{"formula": "Ga4AlP4As", "sg": "Imm2", "xc": "BEEF-vdW", "average electron effective mass [m₀]": 0.12}
{"formula": "Sc4TeSe5", "sg": "C2", "xc": "PBEsol", "remark": "doubtful", "average electron effective mass [m₀]": 1.16}
{"formula": "BaSiCl6", "sg": "Fm-3m", "xc": "AM05", "average electron effective mass [m₀]": 0.53}
{"formula": "CsB2NbO6", "sg": "R-3m", "xc": "r2SCAN+D3(BJ)-ATM", "remark": "doubtful", "average electron effective mass [m₀]": 1.15}
{"formula": "Sr2AsCl", "sg": "R-3m", "xc": "PBEsol+D3", "average electron effective mass [m₀]": 0.40}
{"formula": "SrCaBr4", "sg": "Cmmm", "xc": "r2SCAN+SOC", "average electron effective mass [m₀]": 0.47}
{"formula": "KPS", "sg": "P21/m", "xc": "PBEsol", "remark": "doubtful: the gap is so narrow that the bands may be inverted", "average electron effective mass [m₀]": 0.35}
{"formula": "CsRbF2", "sg": "P4/mmm", "xc": "LDA", "average electron effective mass [m₀]": 0.49}